Simulation summary

Crystal	Space group	System	Method	Remark	Result
4H-SiC	-	V_{Si}-F_{C}, hk configuration, Si(h) and C(k) sites, total magnetic moment 1 μ_B for q = +2 and 2 μ_B for q = +1	HSE06	may be a broken-symmetry spin state; such energies were too low in their lab check	vertical optical emission energy, conduction band to defect, charge +2 before capture 2.12 eV; vertical defect-to-conduction-band transition energy, initial charge +1 2.67 eV; vertical photoluminescence energy for hole capture at charge +1 0.47 eV; vertical photoionization energy for hole emission from charge state +2 1.02 eV
monoclinic HfO2	-	Ir_{Hf} defect, total spin moment of 1 μB in the -4 charge state and 0 μB in the -5 charge state, with a metastable structure in the -4 charge state	HISS	it has rearranged away from the named sites; one charge is never the lowest (negative U); an unsure charge correction; the host also self-traps holes; such values missed their lab check	vertical photoluminescence energy for hole capture at charge -5 4.11 eV; vertical photoionization energy for hole emission from charge state -4 6.41 eV
beta-Si3N4	-	H_{i} defect, total spin moment of 1 μB in the 0 charge state and 0 μB in the -1 charge state, with a metastable structure in the -1 charge state	HISS	one charge is never the lowest (negative U); such values missed their lab check	vertical optical emission energy, conduction band to defect, charge 0 before capture 1.60 eV; vertical defect-to-conduction-band transition energy, initial charge -1 5.58 eV; vertical photoluminescence energy for hole capture at charge -1 1.04 eV; vertical photoionization energy for hole emission from charge state 0 5.02 eV
diamond cubic Si	Fd-3m	Zn on Si's site, net spin 1 μB at charge -1 and 0 μB at charge -2	HSE06	this level is far from its measurements; such energies were too low in their lab check	vertical optical emission energy, conduction band to defect, charge -1 before capture 0.33 eV; vertical defect-to-conduction-band transition energy, initial charge -2 0.62 eV; vertical photoluminescence energy for hole capture at charge -2 0.52 eV; vertical photoionization energy for hole emission from charge state -1 0.81 eV
GaN	-	Rh_{i} defect, total spin moment of 1 μB in the 0 charge state and 0 μB in the -1 charge state, with a metastable structure in the 0 charge state	HISS	such values missed their lab check	vertical optical emission energy, conduction band to defect, charge 0 before capture 0.14 eV; vertical defect-to-conduction-band transition energy, initial charge -1 1.66 eV; vertical photoluminescence energy for hole capture at charge -1 2.39 eV; vertical photoionization energy for hole emission from charge state 0 3.92 eV
HfZrO4	Pc	Pt_{Hf} defect, total spin moment of 0 μB in the -2 charge state and 1 μB in the -3 charge state, with a metastable structure in the -3 charge state	DD-r2SCAN	one charge is never the lowest (negative U); the host also self-traps holes; such values missed their lab check	vertical photoluminescence energy for hole capture at charge -3 3.56 eV
cubic diamond (C)	-	Fe_{C} defect, M_tot = 0 μ_B at q = 0, M_tot = 1 μ_B at q = -1	HISS	such values missed their lab check	vertical optical emission energy, conduction band to defect, charge 0 before capture 1.53 eV; vertical defect-to-conduction-band transition energy, initial charge -1 2.12 eV; vertical photoluminescence energy for hole capture at charge -1 3.90 eV; vertical photoionization energy for hole emission from charge state 0 4.49 eV
alpha-Al2O3	R-3c	Rh_{Al} defect, M_tot = 2 μ_B at q = +2, M_tot = 1 μ_B at q = +1	r2SCAN	such energies were too low in their lab check	vertical optical emission energy, conduction band to defect, charge +2 before capture 6.33 eV; vertical photoionization energy for hole emission from charge state +2 0.82 eV
alpha-quartz SiO2	-	Pt_{i} defect, M_tot = 0 μ_B at q = +2, M_tot = 1 μ_B at q = +1	HISS	a lower electronic state was found; such values missed their lab check	vertical optical emission energy, conduction band to defect, charge +2 before capture 4.39 eV; vertical defect-to-conduction-band transition energy, initial charge +1 7.89 eV; vertical photoluminescence energy for hole capture at charge +1 1.08 eV; vertical photoionization energy for hole emission from charge state +2 4.59 eV
InGaZnO4	P2/m	vacancy of In next to a vacancy of O, with its cations ordered, on the In site with 6 O neighbours at a mean 2.19 Å and the O site with 3 In + 1 Zn neighbours at a mean 2.12 Å, net spin 1 μB at charge 0 and 0 μB at charge -1	HSE06	such energies were too low in their lab check	vertical optical emission energy, conduction band to defect, charge 0 before capture 0.69 eV; vertical photoionization energy for hole emission from charge state 0 2.33 eV
zincblende SiGe	-	Si_{i} defect, ordered alloy, total magnetic moment 0 μB for q = +2 and 1 μB for q = +1	HSE06	it has rearranged away from the named sites; one charge is never the lowest (negative U); such energies were too low in their lab check	vertical optical emission energy, conduction band to defect, charge +2 before capture 0.27 eV; vertical photoionization energy for hole emission from charge state +2 0.82 eV
beta-Ga2O3	-	N_{i} defect, total spin moment of 2 μB in the +1 charge state and 1 μB in the 0 charge state, with a metastable structure in the +1 charge state	DD-r2SCAN	the host also self-traps holes; such values missed their lab check	vertical photoluminescence energy for hole capture at charge 0 1.41 eV; vertical photoionization energy for hole emission from charge state +1 4.46 eV
monoclinic ZrO2	P21/c	F_{i} defect, total spin moment of 1 μB in the 0 charge state and 0 μB in the -1 charge state, with a metastable structure in the 0 charge state	HISS	such values missed their lab check	vertical optical emission energy, conduction band to defect, charge 0 before capture 2.64 eV; vertical defect-to-conduction-band transition energy, initial charge -1 5.99 eV